First-principles data

| Crystal | Symmetry | System | Method | Electron work function [eV] | measured |
|---|---|---|---|---|---|
| Y3FeGa3Ge2 | P-62m | (11-20) surface, ending in Ga over 2 Y | DFT (r2SCAN) | 2.79 | - |
| As4GeHg2Si | No. 82 | (101) facet, top layer As, then Hg | r2SCAN+rVV10 | 4.71 | - |
| Ag2Sn2Sr | No. 139 | (101) facet, top layer a half layer of Sr, then Ag | DFT (r2SCAN) | 3.28 | - |
| NSn2Ti6 | No. 164 | (10-11) facet, top layer 2 Ti, then TiSn | DFT (r2SCAN) | 3.60 | - |
| Ir4NiSi3Y2 | No. 115 | (001) facet, top layer Si, then 2 Ir | DFT (r2SCAN) | 4.97 | - |
| Al4Ge2NiY | No. 166 | (0001) facet, top layer a half layer of Y, then Ge | DFT (r2SCAN) | 2.38 | - |
| Ga2NiSc | No. 63 | (001) facet, top layer Ga, then ScNi | DFT (r2SCAN) | 4.36 | - |
| Fe2Mn3Si3 | No. 193 | (0001) facet, top layer 2 Fe, then Mn3Si3 | DFT (r2SCAN) | 4.01 | - |
| InScZr | No. 194 | (10-10) facet, top layer ScIn, then 2 Zr | DFT (r2SCAN) | 3.65 | - |
| CaYPt4Si4 | P4mm | (101) surface, ending in PtSi over PtSi and PtSi | DFT (r2SCAN) | 5.05 | - |
| Ag3CrF7 | No. 8 | (110) facet, top layer F, then Ag | DFT (r2SCAN) | 6.57 | - |
| Y5Zr3Ni16As12 | P-62m | (10-10) surface, ending in Ni over As | DFT (r2SCAN) | 3.62 | - |
| RuAl6 | Cmcm | (001) surface, ending in 2 Al over Al | DFT (r2SCAN) | 4.58 | - |
| Mg8PdRh2 | No. 12 | (112) facet, top layer Mg, then Mg6Rh2Pd | DFT (r2SCAN) | 3.92 | - |
| Ca8In3 | No. 2 | (100) facet, top layer Ca, then Ca and Ca2In2 | DFT (r2SCAN) | 2.82 | - |
| Ga2La2NiPd3 | No. 156 | (10-10) facet, top layer a half layer of Ga, then LaNiPd | DFT (r2SCAN) | 3.81 | - |
| Pd3S4Y | No. 223 | (110) facet, top layer a half layer of Pd, then PdS2 | DFT (r2SCAN) | 5.18 | - |
| Fe2GaTi | No. 225 | (110) facet, top layer Fe2GaTi, then Fe2GaTi | DFT (r2SCAN) | 4.35 | - |
| Au2Ca3Ga4 | No. 12 | (20-1) facet, top layer a half layer of Ca, then Au | DFT (r2SCAN) | 3.24 | - |
| Cu2HfRh | No. 139 | (001) facet, top layer 2 Cu, then HfRh | DFT (r2SCAN) | 4.25 | - |
| Cu2Mn3NiO8 | No. 166 | (01-12) facet, top layer 2 O, then NiMn | DFT (r2SCAN) | 5.26 | - |
| AlNd2Ni2 | No. 71 | (101) facet, top layer a half layer of Al, then Nd | DFT (r2SCAN) | 3.01 | - |
| IrPPr | No. 109 | (101) facet, top layer Pr, then Ir | DFT (r2SCAN) | 2.61 | - |
| Ho2AlSi2 | Immm | (001) surface, ending in Ho over AlSi2 | DFT (r2SCAN) | 2.51 | - |
| Al7Sr8 | No. 198 | (111) facet, top layer 3 Sr, then 3 Al and 3 Sr | DFT (r2SCAN) | 2.89 | - |
| InOY3 | No. 221 | (111) facet, top layer Y3In, then O | DFT (r2SCAN) | 3.54 | - |
| La5RuSn2 | No. 55 | (110) facet, top layer La, then La and Sn | DFT (r2SCAN) | 2.58 | - |
| Cr2GaV3 | No. 123 | (100) facet, top layer Cr2Ga, then 3 V | DFT (r2SCAN) | 3.83 | - |
| D022 tantalum trialuminide | - | (101) facet, top layer a half layer of Al, then Al and Ta | DFT (r2SCAN) | 4.39 | TaAl3 (phase not stated): work function = 3 eV (1500 K, approximate) |
| C2NO3Zr6 | No. 12 | (10-1) facet, top layer C2NO3Zr6, then C2NO3Zr6 | DFT (r2SCAN) | 2.10 | - |
| B2Cr5P | No. 140 | (001) facet, top layer P, then 2 Cr | DFT (r2SCAN) | 4.93 | - |
| CaIrSi3 | No. 107 | (001) facet, top layer Ir, then 2 Si | DFT (r2SCAN) | 4.69 | - |